First-principles data

formula & space group & system & method & remark & result \\
\hline
WN & Pm-3m & Ag on W's site & r2SCAN & - & partial charge on silver from Bader analysis 0.40 e; μ(Ag) 0.0 μB; Ω_rel 3.5 Å³; shortest silver-nitrogen distance 2.18 Å \\
W2C & P-31m & Ag on C's site, the lowest of the inequivalent sites & r2SCAN & - & partial charge on silver from Bader analysis -0.36 e; μ(Ag) 0.0 μB; Ω_rel 12.3 Å³; shortest silver-tungsten distance 2.49 Å; shortest silver-carbon distance 2.51 Å \\
TiSi2 & Fddd & Ag substituting for Si & r2SCAN & - & partial charge on silver from Bader analysis -0.58 e; μ(Ag) 0.0 μB; Ω_rel 8.6 Å³; shortest silver-silicon distance 2.59 Å; shortest silver-titanium distance 2.66 Å \\
one Ag atom on free-standing graphene with a six-atom hole (one ring) & - & where it lands & r2SCAN+rVV10 & - & Bader partial charge of silver 0.57 e; site-projected moment of Ag (Hirshfeld scheme) 0.04 μB; total spin magnetic moment 1 μB; distance of closest approach between Ag and C atoms 2.01 Å \\
Pt & Fm-3m & Ag on Pt's site at the top of the slip by 1/6[11-2] on (111) & r2SCAN & - & Bader charge of Ag at the site nearest the fault plane 0.31 e; dNN(Ag), site closest to fault plane 2.796 Å; Bader charge on Ag in the bulk-like region far from the fault 0.32 e; Ag nearest-neighbour distance far from the fault plane 2.794 Å; ΔV_rel at a site remote from the fault plane 1.2 Å³ \\
Ag adatom on free-standing 1H-WSe2 monolayer with a WSe_6 vacancy, one W removed with all six nearest Se & - & where it lands & r2SCAN+rVV10 & - & Bader partial charge of silver -0.15 e; site-projected moment of Ag (Hirshfeld scheme) 0.14 μB; total spin magnetic moment 5 μB; distance of closest approach between Ag and W atoms 3.14 Å \\
Ag atom inserted into amorphous Hf41Si11N48 & - & relaxed from the largest voids, mean over sites & r2SCAN & a learned potential made the glass & q_Bader(Ag) at the lowest-barrier saddle point -0.46 e; Ag Bader volume in the transition state for the lowest-barrier migration hop 22.7 Å³; magnetic moment of Ag at the saddle point of the lowest-barrier hop 0.0 μB; closest-atom distance from Ag at the transition state of the lowest-barrier diffusion hop 2.32 Å \\
one Ag atom on suspended single-layer 1H-MoS2 with two adjacent S2 double vacancies, each an empty column & - & where it lands & r2SCAN+rVV10 & - & Bader partial charge of silver 0.15 e; site-projected moment of Ag (Hirshfeld scheme) 0.02 μB; total spin magnetic moment 1 μB; distance of closest approach between Ag and Mo atoms 2.79 Å \\
Co & P63/mmc & cleavage through a sheet of Ag on Co sites in the (0001) plane, 4.78 Ag per nm² or 1 per 4 primitive cells of the plane, neutral cell, cut between atomic planes 1.98 Å apart, with Ag in the crystal before cleaving & PBEsol & - & partial charge on silver from Bader analysis -0.32 e; shortest silver-cobalt distance 2.457 Å; μ(Ag) 0.13 μB; elongation along the sheet normal 0.17 Å \\
TaC & Fm-3m & Ag migration by the vacancy mechanism, on C's site, paired with a vacancy of C & r2SCAN & - & Q_Bader(Ag), lowest-energy state -0.85 e; magnetic moment of Ag in the lowest-energy state 0.0 μB; ΔV_rel (ground state) 13.4 Å³; shortest Ag-Ta distance in the lowest-energy state 2.50 Å; shortest Ag-C distance in the lowest-energy state 3.15 Å \\
Ag atom inserted into amorphous Ru37Ta37N26 & - & relaxed from the largest voids, mean over sites & r2SCAN & a learned potential made the glass & Bader charge of Ag at rest -0.26 e; Bader atomic volume of Ag in the relaxed resting position 16.7 Å³; magnetic moment of Ag at rest 0.0 μB; nearest-neighbor distance of Ag in the relaxed structure 2.43 Å \\
one Ag atom on a perfect GaSe monolayer without a substrate & - & where it lands & r2SCAN+rVV10 & - & Bader partial charge of silver 0.15 e; site-projected moment of Ag (Hirshfeld scheme) 0.47 μB; total spin magnetic moment 1 μB; distance of closest approach between Ag and Se atoms 2.86 Å \\
MoSi2 & I4/mmm & interstitial Ag & r2SCAN & - & partial charge on silver from Bader analysis -1.86 e; μ(Ag) 0.0 μB; Ω_rel 26.8 Å³; shortest silver-silicon distance 2.21 Å; shortest silver-molybdenum distance 2.65 Å \\
Ta & Im-3m & Ag on Ta's site at the coherent twin boundary on (112), after sliding sideways from the ideal structure & r2SCAN & - & Bader charge of Ag at the site nearest the fault plane -1.01 e; dNN(Ag), site closest to fault plane 2.868 Å; Bader charge on Ag in the bulk-like region far from the fault -1.04 e; Ag nearest-neighbour distance far from the fault plane 2.907 Å; ΔV_rel at a site remote from the fault plane -1.2 Å³ \\
Re & P63/mmc & Ag migration by the vacancy mechanism, on Re's site, paired with a vacancy of Re & r2SCAN & - & net Bader charge of the Ag atom in the transition state -0.27 e; m_Ag at the TS 0.0 μB; V_rel (saddle point) -1.7 Å³; shortest Ag–Re separation in the transition-state geometry 2.75 Å \\
one Ag atom on free-standing monolayer h-BN with a single B vacancy, at 6% biaxial tension & - & where it lands & r2SCAN+rVV10 & - & Bader partial charge of silver 0.80 e; site-projected moment of Ag (Hirshfeld scheme) 0.53 μB; total spin magnetic moment 2 μB; distance of closest approach between Ag and N atoms 2.06 Å \\
Ag atom inserted into amorphous Ti42C17N41 & - & relaxed from the largest voids, mean over sites & r2SCAN & a learned potential made the glass & Bader charge of Ag at rest 0.22 e; Bader atomic volume of Ag in the relaxed resting position 18.0 Å³; magnetic moment of Ag at rest 0.0 μB; nearest-neighbor distance of Ag in the relaxed structure 2.24 Å \\
Ag atom inserted into amorphous Ta75Si25 & - & relaxed from the largest voids, mean over sites & r2SCAN & a learned potential made the glass & q_Bader(Ag) at the lowest-barrier saddle point -0.99 e; Ag Bader volume in the transition state for the lowest-barrier migration hop 18.2 Å³; magnetic moment of Ag at the saddle point of the lowest-barrier hop 0.0 μB; closest-atom distance from Ag at the transition state of the lowest-barrier diffusion hop 2.46 Å \\
Ag on Ta's site in amorphous Ta4N & - & mean over sites & r2SCAN & a learned potential made the glass & Bader partial charge of silver -0.74 e; volume assigned to silver by Bader partitioning of the charge density 18.7 Å³; magnetic moment per Ag atom 0.0 μB; nearest-neighbor distance of Ag 2.48 Å \\